DFT results

[optB88-vdW] In8Al, slab model of the (100) surface, thickness ≈ 10 Å, Ga substituted for the outermost In: work function = 3.89 eV
[HLE17] Ga8Sn in I4/mmm, tetragonal, (110) face, 6.1 Å thick layer: work function = 4.99 eV